Computed values

[PET-MAD-S 1.6 (machine-learned potential)] Al3BN2P2 (P3m1): formation energy from the elements = -0.79 eV atom⁻¹
[SOGGA11] C4Fe2LuMn2Sc (C2): formation energy from the elements = -0.51 eV atom⁻¹
[DFT-PBEsol] AlB6N4P3 (R3m): formation energy from the elements = -0.53 eV atom⁻¹
[DFT-r2SCAN] AgSe4Y5 (C2/m): formation energy from the elements = -1.69 eV atom⁻¹
[PET-OMat-S (machine-learned potential)] PbSnTe2 (R-3m): formation energy from the elements = -0.35 eV atom⁻¹
[rev-vdW-DF2] HfPtS4 (C2/m), nanosheet, 1L nanosheet: formation energy from the elements = -1.01 eV atom⁻¹
[DFT-PBEsol] LaScAl2O6 (Imm2): formation energy from the elements = -3.35 eV atom⁻¹
[MS0] GaSr3Zn3 (P-1) (remark: doubtful: it includes the strain energy of another functional's geometry): formation energy from the elements = -0.25 eV atom⁻¹
[TM] MgO3Zn2 (P-3m1) (remark: doubtful: it includes the strain energy of another functional's geometry): formation energy from the elements = -1.89 eV atom⁻¹
[MS1] Mg2S3Te2Zn3 (R3m) (remark: doubtful: it includes the strain energy of another functional's geometry): formation energy from the elements = -0.90 eV atom⁻¹
[BEEF-vdW] α′-Ag3In (Pm-3m): formation energy from the elements = -0.01 eV atom⁻¹
[r²SCAN+SOC] AgAuIn4 (P4/mmm): formation energy from the elements = -0.20 eV atom⁻¹
[DFT-r2SCAN] BaSn2Sr3Te6 (P1): formation energy from the elements = -1.42 eV atom⁻¹
[SevenNet-0 (machine-learned potential)] SrNa2SeS (C2/m): formation energy from the elements = -1.47 eV atom⁻¹
[DFT-PBEsol] Co2CuNi (P3m1): formation energy from the elements = 0.03 eV atom⁻¹
[DFT-r2SCAN] MoNi2W5 (P-4m2): formation energy from the elements = 0.15 eV atom⁻¹
[SCAN+rVV10] PbPd9Sn2 (P-3m1): formation energy from the elements = -0.43 eV atom⁻¹
[PET-MAD-S 1.6 (machine-learned potential)] SiTaW (Ima2): formation energy from the elements = -0.39 eV atom⁻¹
[r²SCAN+SOC] Al3LaSc2 (P4/mmm): formation energy from the elements = -0.45 eV atom⁻¹
[DFT-r2SCAN] AuMn6NiTa4 (P-3m1) (remark: doubtful: a missing or small moment may come from starting with too little spin, or none): formation energy from the elements = 0.03 eV atom⁻¹
[SevenNet-0 (machine-learned potential)] BaSrCa2Zn2N4 (Amm2): formation energy from the elements = -0.57 eV atom⁻¹
[BEEF-vdW] Cd3S2Se2Te2Zn3 (Cm): formation energy from the elements = -0.59 eV atom⁻¹
[MACE-MPA-0 (machine-learned potential)] As3Sc4Se (Pm-3m): formation energy from the elements = -1.48 eV atom⁻¹
[DFT-r2SCAN] Hf3InZn2 (P4/mmm): formation energy from the elements = -0.21 eV atom⁻¹
[DFT-PBEsol] PbSSeSn (P21/m): formation energy from the elements = -0.50 eV atom⁻¹
[r²SCAN+D3(BJ)] Br6Li2Pd (P-31m), nanosheet, 1L nanosheet: formation energy from the elements = -1.09 eV atom⁻¹
[r²SCAN+rVV10] Cu2SnGeO6 (Pmm2) (remark: doubtful: it includes the strain energy of another functional's geometry): formation energy from the elements = -1.26 eV atom⁻¹
[r²SCAN+rVV10] FeRhTi4 (P4/mmm): formation energy from the elements = -0.38 eV atom⁻¹
[SevenNet-0+D3(BJ) (machine-learned potential)] Br6HfLi2 (P-31m): formation energy from the elements = -1.74 eV atom⁻¹
[DFT (LDA)] LaOPZn (P4/nmm) (remark: doubtful: it includes the strain energy of another functional's geometry): formation energy from the elements = -2.04 eV atom⁻¹
[DFT-PBEsol] GeNi4Si3Zr3 (Imm2): formation energy from the elements = -0.94 eV atom⁻¹
[DFT-HSE06] CuLaNiY (Amm2) (remark: doubtful: it includes the strain energy of another functional's geometry): formation energy from the elements = -0.27 eV atom⁻¹